Simulation summary

1. KCuSe (P63/mmc): HSE06 hybrid DFT computed VBM–CBM gap 1.42 eV